compound; symmetry; system; method; remark; result
Mn3Pt; P-4m2; +1.6% uniaxial strain along [100]; SevenNet-0 (machine-learned potential); doubtful; "E(ε) − E(0) 1.038 meV per atom; longitudinal stress in uniaxial tension (+) or compression (−) 1.699 GPa"
tetragonal Mo2B; I4/mcm; +3% biaxial strain in the (100) plane, other dimensions held; MACE-MPA-0 (machine-learned potential); -; "E(ε) − E(0) 40.17 meV per atom; avg. in-plane stress (+ = tension) 15.88 GPa"
LaAlF6; Fm-3m; +2% uniaxial strain along [110]; DFT (r2SCAN); -; "E(ε) − E(0) 1.010 meV per atom; longitudinal stress in uniaxial tension (+) or compression (−) 0.938 GPa"
tetragonal As7In8Sb; P-4m2; +1.2% (001) biaxial strain; HSE12; doubtful: the k-mesh, or the interpolation on it, may be too coarse; "E(ε) − E(0) 2.725 meV per atom; avg. in-plane stress (+ = tension) 1.240 GPa"
β-CuCNS; R3m; -2% biaxial strain in the (10-10) plane; DFT (PBEsol); -; "E(ε) − E(0) 6.561 meV per atom; avg. in-plane stress (+ = tension) -2.938 GPa"
monoclinic BCuS2; P2_1; +0.75% uniaxial deformation along [001]; DFT (r2SCAN); -; "E(ε) − E(0) 0.241 meV per atom; longitudinal stress in uniaxial tension (+) or compression (−) 0.768 GPa"
β-NbPt3; -; -3.6% equibiaxial strain in (010), other strain components zero; PET-OMat-S (machine-learned potential); -; "E(ε) − E(0) 82.59 meV per atom; avg. in-plane stress (+ = tension) -25.44 GPa"
rhombohedral GeSi7; R-3m; +2.4% equibiaxial strain in (0001), other strain components zero; SevenNet-l3i5 (machine-learned potential); -; "E(ε) − E(0) 11.38 meV per atom; avg. in-plane stress (+ = tension) 3.087 GPa"
Ru2GeSi; P21; +1.2% biaxial strain in the (010) plane; DFT (r2SCAN); -; "E(ε) − E(0) 3.131 meV per atom; avg. in-plane stress (+ = tension) 3.150 GPa"
orthorhombic AgS2Sb; Pnma; +1% (010) biaxial strain; PET-OMat-S+D3(BJ) (machine-learned potential); -; "E(ε) − E(0) 1.000 meV per atom; avg. in-plane stress (+ = tension) 0.703 GPa"
orthorhombic F3GaH3N; Aem2; +2.25% equibiaxial strain in (010), other strain components zero; DFT (r2SCAN); -; "E(ε) − E(0) 2.246 meV per atom; avg. in-plane stress (+ = tension) 2.437 GPa"
orthorhombic Co2TaY2; Immm; +1.5% (001) biaxial strain; SevenNet-0 (machine-learned potential); -; "E(ε) − E(0) 2.617 meV per atom; avg. in-plane stress (+ = tension) 1.064 GPa"
tetragonal BGaN2; P-4m2; +1% uniaxial deformation along [110]; SCAN+rVV10; -; "E(ε) − E(0) 0.644 meV per atom; longitudinal stress in uniaxial tension (+) or compression (−) 2.833 GPa"
monoclinic BrPdS; C2/m; +3% equibiaxial strain in (001), other strain components zero; r²SCAN+rVV10; -; "E(ε) − E(0) 11.28 meV per atom; avg. in-plane stress (+ = tension) 2.466 GPa"
CO2 phase III; -; +2.25% (010) biaxial strain; r²SCAN+D3(BJ); -; "E(ε) − E(0) 0.761 meV per atom; avg. in-plane stress (+ = tension) 0.369 GPa"
tetragonal Al5Ni4Ru; P4/mmm; -0.75% uniaxial deformation along [001]; SevenNet-l3i5 (machine-learned potential); -; "E(ε) − E(0) 0.222 meV per atom; longitudinal stress in uniaxial tension (+) or compression (−) -0.765 GPa"
hexagonal MoN4Nb3; P-6m2; +1.5% equibiaxial strain in (0001), other strain components zero; CHGNet 0.3.0 (machine-learned potential); -; "E(ε) − E(0) 8.423 meV per atom; avg. in-plane stress (+ = tension) 8.089 GPa"
monoclinic Hf4Se3Te; C2; +1.6% (010) biaxial strain; DFT (PBEsol); -; "E(ε) − E(0) 7.079 meV per atom; avg. in-plane stress (+ = tension) 3.606 GPa"
monoclinic Hf2MoO10W; Pm; -0.5% (001) biaxial strain; DFT (PBEsol); -; "E(ε) − E(0) 0.892 meV per atom; avg. in-plane stress (+ = tension) -1.938 GPa"
zinc blende GeSi; F-43m; +2% uniaxial deformation along [001]; PET-OMat-S (machine-learned potential); -; "E(ε) − E(0) 2.936 meV per atom; longitudinal stress in uniaxial tension (+) or compression (−) 2.163 GPa"
rhombohedral AlO6ScZn3; R3m; -0.75% (11-20) biaxial strain; rigid-ion Morse (force field); -; "E(ε) − E(0) 0.953 meV per atom; avg. in-plane stress (+ = tension) -1.844 GPa"
Cd2Al2Se3Te2; P-3m1; -1.5% biaxial strain in the (0001) plane; PET-MAD-S 1.6+D3(BJ) (machine-learned potential); -; "E(ε) − E(0) 3.954 meV per atom; avg. in-plane stress (+ = tension) -1.588 GPa"
tetragonal MgS2Zn; P-4m2; +1.5% equibiaxial strain in (001), other strain components zero; SCAN; -; "E(ε) − E(0) 4.389 meV per atom; avg. in-plane stress (+ = tension) 2.305 GPa"
L10 AuCu; P4/mmm; -1.5% biaxial strain in the (100) plane; EAM (force field); -; "E(ε) − E(0) 5.582 meV per atom; avg. in-plane stress (+ = tension) -4.186 GPa"
orthorhombic AlGa2N2P; Imm2; +1% equibiaxial strain in (010), other strain components zero; DFT (LDA); -; "E(ε) − E(0) 2.736 meV per atom; avg. in-plane stress (+ = tension) 3.473 GPa"
orthorhombic AuBiCs2; Cmcm; +3% equibiaxial strain in (100), other strain components zero; DFT (r2SCAN); -; "E(ε) − E(0) 7.437 meV per atom; avg. in-plane stress (+ = tension) 0.865 GPa"
monoclinic Br2Cs2F4Hf; C2/m; +3% equibiaxial strain in (001), other strain components zero; DFT (r2SCAN); -; "E(ε) − E(0) 3.770 meV per atom; avg. in-plane stress (+ = tension) 0.895 GPa"
monoclinic AgAl2Cu3Ga2Te8; C2; -0.8% (001) biaxial strain; DFT (r2SCAN); -; "E(ε) − E(0) 1.174 meV per atom; avg. in-plane stress (+ = tension) -0.813 GPa"
PdTe5; C2/m; +1% biaxial strain in the (001) plane; PET-OMat-S (machine-learned potential); -; "E(ε) − E(0) 0.855 meV per atom; avg. in-plane stress (+ = tension) 0.437 GPa"
rhombohedral Ti; R-3m; -0.8% uniaxial deformation along [1-100]; MEAM (force field); -; "E(ε) − E(0) 0.443 meV per atom; longitudinal stress in uniaxial tension (+) or compression (−) -1.008 GPa"
tetragonal Ag2Au4Y; I4/mmm; -2% (001) biaxial strain; PET-MAD-S 1.6 (machine-learned potential); -; "E(ε) − E(0) 9.040 meV per atom; avg. in-plane stress (+ = tension) -3.836 GPa"
monoclinic Bi2Se3Sn3Te3; C2/m; +1% (010) biaxial strain; MACE-MPA-0 (machine-learned potential); -; "E(ε) − E(0) 1.714 meV per atom; avg. in-plane stress (+ = tension) 0.836 GPa"